r2SCAN+rVV10 predicts that Au5Ag3 (space group Cmmm) has an elongation of the equilibrium shape of 1, a flatness of the equilibrium shape of 1, a mean surface energy of the equilibrium shape of 1.293 J/m², a formation energy of a 5 nm particle of 0.109 eV per atom and a sphericity of the equilibrium shape of 0.95.

r2SCAN+rVV10 gives Y3Bi2Te (space group Immm) an elongation of the equilibrium shape of 1.01, a flatness of the equilibrium shape of 1.005, a share of the equilibrium shape on its main form of face of 65 %, a mean surface energy of the equilibrium shape of 0.66 J/m², a formation energy of a 5 nm particle of -1.122 eV per atom and a sphericity of the equilibrium shape of 0.81.

r²SCAN gives Ni14CrGe (space group P4/mmm) an elongation of the equilibrium shape of 1, a flatness of the equilibrium shape of 1.03, a mean surface energy of the equilibrium shape of 2.115 J/m², a formation energy of a 5 nm particle of 0.155 eV per atom and a sphericity of the equilibrium shape of 0.93.

r2SCAN+rVV10 predicts that Nb2Ti3Ge3 (space group P6_3/mcm) has an elongation of the equilibrium shape of 1, a flatness of the equilibrium shape of 1.16, a share of the equilibrium shape on its main form of face of 32 %, a mean surface energy of the equilibrium shape of 2.27 J/m², a formation energy of a 5 nm particle of -0.370 eV per atom and a sphericity of the equilibrium shape of 0.97.

r²SCAN predicts that Mn2Zr (space group P6_3/mmc) has an elongation of the equilibrium shape of 1.11, a flatness of the equilibrium shape of 1, a share of the equilibrium shape on its main form of face of 41 %, a mean surface energy of the equilibrium shape of 1.94 J/m², a formation energy of a 5 nm particle of 0.080 eV per atom and a sphericity of the equilibrium shape of 0.96.

r²SCAN gives Co4Fe3 (space group I4/mmm) an elongation of the equilibrium shape of 1, a flatness of the equilibrium shape of 1.03, a share of the equilibrium shape on its main form of face of 41 %, a mean surface energy of the equilibrium shape of 2.771 J/m², a formation energy of a 5 nm particle of 0.058 eV per atom and a sphericity of the equilibrium shape of 0.95.

r²SCAN gives Pd5YTe (space group P4/mmm) an elongation of the equilibrium shape of 1, a flatness of the equilibrium shape of 1.688, a share of the equilibrium shape on its main form of face of 31 %, a mean surface energy of the equilibrium shape of 0.96 J/m², a formation energy of a 5 nm particle of -0.493 eV per atom and a sphericity of the equilibrium shape of 0.90.

r²SCAN predicts that alpha-gallium oxide (space group R-3c) (remark: with most of the surface rearranged) has an elongation of the equilibrium shape of 1, a flatness of the equilibrium shape of 1.15, a mean surface energy of the equilibrium shape of 1.43 J/m², a formation energy of a 5 nm particle of -1.959 eV per atom and a sphericity of the equilibrium shape of 0.94.

r2SCAN+rVV10 predicts that defect chalcopyrite cadmium gallium selenide has an elongation of the equilibrium shape of 1.068, a flatness of the equilibrium shape of 1, a share of the equilibrium shape on its main form of face of 38 %, a mean surface energy of the equilibrium shape of 0.62 J/m², a formation energy of a 5 nm particle of -0.609 eV per atom and a sphericity of the equilibrium shape of 0.95.

r²SCAN gives LaPO4 (space group P21/c) an elongation of the equilibrium shape of 1.611, a flatness of the equilibrium shape of 1.05, a share of the equilibrium shape on its main form of face of 45 %, a mean surface energy of the equilibrium shape of 0.72 J/m², a formation energy of a 5 nm particle of -3.217 eV per atom and a sphericity of the equilibrium shape of 0.86.

r²SCAN predicts that HfY4N4 (space group R-3m) has an elongation of the equilibrium shape of 1, a flatness of the equilibrium shape of 1.121, a share of the equilibrium shape on its main form of face of 74 %, a mean surface energy of the equilibrium shape of 1.12 J/m², a formation energy of a 5 nm particle of -1.547 eV per atom and a sphericity of the equilibrium shape of 0.85.

r2SCAN+rVV10 predicts that Lu2FeC4 (space group Ibam) has an elongation of the equilibrium shape of 1.42, a flatness of the equilibrium shape of 1.26, a share of the equilibrium shape on its main form of face of 32 %, a mean surface energy of the equilibrium shape of 1.77 J/m² and a formation energy of a 5 nm particle of -0.194 eV per atom.

r2SCAN+rVV10 predicts that Bi8AlIn7 (space group F-43m) has an elongation of the equilibrium shape of 1, a flatness of the equilibrium shape of 1, a share of the equilibrium shape on its main form of face of 88 %, a mean surface energy of the equilibrium shape of 0.447 J/m², a formation energy of a 5 nm particle of 0.107 eV per atom and a sphericity of the equilibrium shape of 0.93.

r2SCAN+rVV10 gives Ce3GeTe2 (space group C2/m) an elongation of the equilibrium shape of 1, a flatness of the equilibrium shape of 1.004, a mean surface energy of the equilibrium shape of 0.72 J/m² and a formation energy of a 5 nm particle of -1.291 eV per atom.

r2SCAN+U gives NiV2O6 (space group P-1) an elongation of the equilibrium shape of 1.076, a flatness of the equilibrium shape of 1.51, a share of the equilibrium shape on its main form of face of 31 %, a mean surface energy of the equilibrium shape of 0.65 J/m² and a formation energy of a 5 nm particle of -2.047 eV per atom.

r²SCAN predicts that Nb2LiO5 (space group Cmcm) has an elongation of the equilibrium shape of 1.07, a flatness of the equilibrium shape of 1.04, a share of the equilibrium shape on its main form of face of 23 %, a mean surface energy of the equilibrium shape of 0.904 J/m², a formation energy of a 5 nm particle of -2.662 eV per atom and a sphericity of the equilibrium shape of 0.95.

r2SCAN+rVV10 predicts that BiIn2Sb (space group I-42d) has an elongation of the equilibrium shape of 1.01, a flatness of the equilibrium shape of 1, a mean surface energy of the equilibrium shape of 0.50 J/m², a formation energy of a 5 nm particle of 0.026 eV per atom and a sphericity of the equilibrium shape of 0.94.

r2SCAN+rVV10 gives Hg2Ba3O (space group Cmcm) an elongation of the equilibrium shape of 1.09, a flatness of the equilibrium shape of 1.03, a mean surface energy of the equilibrium shape of 0.52 J/m², a formation energy of a 5 nm particle of -1.133 eV per atom and a sphericity of the equilibrium shape of 0.96.

r2SCAN+U predicts that MnGe2O6 (space group P4_2/mnm) has an elongation of the equilibrium shape of 1.66, a flatness of the equilibrium shape of 1, a mean surface energy of the equilibrium shape of 1.39 J/m², a formation energy of a 5 nm particle of -1.784 eV per atom and a sphericity of the equilibrium shape of 0.91.

r²SCAN gives ThCr2Si2-type Co2LaSi2 an elongation of the equilibrium shape of 1, a flatness of the equilibrium shape of 1.38, a mean surface energy of the equilibrium shape of 1.511 J/m² and a formation energy of a 5 nm particle of -0.453 eV per atom.

r2SCAN+rVV10 gives CoMn2B2 (space group Cmmm) an elongation of the equilibrium shape of 1.04, a flatness of the equilibrium shape of 1.07, a share of the equilibrium shape on its main form of face of 33 %, a mean surface energy of the equilibrium shape of 3.023 J/m², a formation energy of a 5 nm particle of -0.174 eV per atom and a sphericity of the equilibrium shape of 0.95.

r²SCAN gives In3Ir2Y3 (space group P-62m) an elongation of the equilibrium shape of 1, a flatness of the equilibrium shape of 1.03, a share of the equilibrium shape on its main form of face of 44 %, a mean surface energy of the equilibrium shape of 1.123 J/m², a formation energy of a 5 nm particle of -0.539 eV per atom and a sphericity of the equilibrium shape of 0.96.

r2SCAN+rVV10 predicts that Hg8Bi (space group P-1) has an elongation of the equilibrium shape of 1.06, a flatness of the equilibrium shape of 1.05, a share of the equilibrium shape on its main form of face of 22 %, a mean surface energy of the equilibrium shape of 0.457 J/m² and a formation energy of a 5 nm particle of 0.123 eV per atom.

r²SCAN predicts that SrPd3Cu2 (space group P6/mmm) has an elongation of the equilibrium shape of 1.15, a flatness of the equilibrium shape of 1, a share of the equilibrium shape on its main form of face of 26 %, a mean surface energy of the equilibrium shape of 1.37 J/m², a formation energy of a 5 nm particle of -0.208 eV per atom and a sphericity of the equilibrium shape of 0.98.